| formula | symmetry | experiment | method | enthalpy of formation [eV atom⁻¹] |
|---|---|---|---|---|
| CaVN2 | R-3m | - | r2SCAN | -1.2 |
| Ga₃CrTe₆ | Cm, #8 | - | r2SCAN+rVV10 | -0.4 |
| CsK₄BaMg₈Ga₈(NO)F₄₈·2H₂O | P1, #1 | - | r2SCAN | -3.1 |
| GdBiO₃ | P31m, #157 | - | r2SCAN | -2.4 |
| Co2Ni4B | I4/mmm | - | r2SCAN | 0.0 |
| BaVSe₄ | R3̄c, #167 | - | r2SCAN | -1.2 |
| Ta₃W | P4/mmm, #123 | - | r2SCAN | -0.1 |
| Ga6Se | Pbcm | - | r2SCAN | -0.1 |
| Cr2Si | P42/mmc | - | r2SCAN | -0.1 |
| K₂Ag₃AuTe₃ | C2/m, #12 | - | r2SCAN+rVV10 | -0.5 |
| ZnSnSb₂ | P4̄m2, #115 | - | r2SCAN+rVV10 | -0.1 |
| Sr5C2Te | Cm | - | r2SCAN | -0.5 |
| Ca₂Y₂O₅ | Pnma, #62 | - | r2SCAN | -3.5 |
| Zr₂W₃B₃ | P2₁/m, #11 | - | r2SCAN | -0.5 |
| CrSi3 | P-1 | - | r2SCAN | -0.1 |
| NiAs-type CuSn | P6₃/mmc, #194 | - | r2SCAN | 0.0 |
| TiNiGe half-Heusler | - | - | r2SCAN | -0.7 |
| Hf₄Zr₃N | P6₃/m, #176 | - | r2SCAN | -0.5 |
| alpha-SnSe | Pnma, #62 | formation enthalpy -88.7 kJ/mol (298.15 K) | r2SCAN+rVV10 | -0.5 |
| Cu₂TiO₅ | Imma, #74 | - | r2SCAN | -1.5 |
| MgCr₂C | P6₃/mmc, #194 | - | r2SCAN | 0.1 |
| Ta₂MoO₇ | P2₁/c, #14 | - | r2SCAN | -2.8 |
| RuSiO₄ | P1, #1 | - | r2SCAN | -2.1 |
| Cu₃GeO₅ | P2/m, #10 | - | r2SCAN | -1.1 |